DFT results

tetragonal CuIn3Sb2Te2 (P-4m2) was studied in HISS, where its calculated band gap equals 0.9 eV.
tetragonal Rb2SF4Br2 (I4/mmm) (lattice parameters set to Rb2SeF4Br2 values) was studied in SCAN0, where its calculated band gap equals 2.9 eV.
cubic ScRhNiIn (F-43m) was studied in HSE06, where its calculated band gap equals 0.0 eV.
tetragonal silver phosphate (I-42m) was studied in MS2 (remark: doubtful: the gap is so narrow that the bands may be crossed or inverted), where its calculated band gap equals 0.1 eV.
tetragonal GaBP2 (P-4m2) (uniaxially strained by +0.8% along [100]) was studied in EV93, where its calculated band gap equals 0.8 eV.
rhombohedral NaPt2S3 (R-3m) (lattice parameters set to NaPt2Se3 values) was studied in evGW0@r2SCAN, where its calculated band gap equals 2.1 eV.
Within HISS, monoclinic Cu2CdSiSeTe3 (Cm) is found to have a calculated band gap of 1.7 eV.
Within LDA, tetragonal RhPtRuAl3 (P4mm) is found to have a calculated band gap of 0.0 eV.